First-principles data

cubic Ni3Si (trinickel silicide) in Pm-3m, complex of one Si atom on an Ni site and one Ni vacancy by r²SCAN (remark: not checked against measurements; uses lower magnetic states in which it wasn't relaxed) -> binding energy (positive if they attract) (Ni vacancy and Si on Ni's site) 0.14 eV
cyclo-CH2CH2CH2CH2CH adsorption structure on RhAl(110) with Al/Rh surface termination by rev-vdW-DF2 -> shortest bond from adsorbate C to surface Rh 2.23 Å, longest C-C bond length within the adsorbate 1.55 Å
gas-phase dissociative electron attachment e⁻ + 2-C4F6 → CF3CCCF2⁻ + F, parent molecule: hexafluoro-2-butyne by r²SCAN-D4//ωB97X-D3(BJ) (remark: not checked against measurements) -> thermochemical threshold energy at 0 K 2.58 eV
gaseous Mo(C4H6)⁻, sextet, anion of: (butadiene)molybdenum by B2GP-PLYP-D3(BJ)//ωB97X-D3(BJ) (remark: a ground state's spin is unsure) -> electronic energy of the quartet relative to the sextet -0.22 eV
α-quartz SiO2 in P3221, S on O's site, net spin 1 μB at charge +1 and 0 μB at charge 0 by HISS + one-dimensional multiphonon theory with HSE06 coupling (remark: such values missed their lab check badly, and real capture can be far faster) -> direct multiphonon capture cross-section at 300 K (hole capture at charge 0) 2.2e-18 cm²
the gas-phase dissociation GeMe2I2 → GeMe2I + I by ωB97M-V//ωB97X-D3(BJ) (remark: not checked against measurements) -> bond dissociation energy at 0 K 2.82 eV
fluorinated monoclinic ZrO2(-111) surface at a F coverage of 18.0 nm⁻², reaction Zr* + 4 F* + 4 Sn(acac)2(g) → Zr vacancy + Zr(acac)4(g) + 4 SnF(acac)(g) at a top Zr atom (originally bonded to already come out onto the surface, 6.4 Å from its site, and has 6 F), reconstructed surface, 1.33 nm² cell by rev-vdW-DF2//r²SCAN+rVV10 (remark: r2SCAN+rVV10 missed its lab check on which materials etch; the surface has many rebuilt forms, and lower ones may exist; the surface is metastable, as it has a lower form) -> overall reaction energy per atom removed 1.40 eV
amorphous Al2O3 surface with an OH density of 7.2 nm⁻², reaction B2H6 → B2H6* (in which its B-H bond parts), 10 Pa gas pressure, 1.11 nm² cell by transition-state theory on rev-vdW-DF2//r²SCAN+rVV10 (remark: this method missed its lab check on sticking probabilities; includes a surface proton's move; one patch of a glass that a learned potential made; the slab has a lower form; with estimated vibrations) -> Arrhenius activation energy of the reaction from the adsorbed state (250 °C) 0.38 eV, log10 of the rate constant of the reaction from the adsorbed state in s⁻¹ (250 °C) 8.3, log10 of the forward rate per site in s⁻¹, ignoring the reverse reaction (250 °C) 1.0